DFT results

CdZnO2, (11-20)-oriented slab, ca. 8 Å thick, in the ordered crystal's own setting | DFT-LDA | electron affinity: 5.36 eV